First-principles data

DFT-r2SCAN gives ordered MgGeAs$_{0.5}$P$_{1.5}$ [#5] a shear modulus of 34 GPa and a Young's modulus of 87 GPa.
r2SCAN+rVV10 gives GaInS$_3$ [#169] a shear modulus of 20 GPa and a Young's modulus of 50 GPa.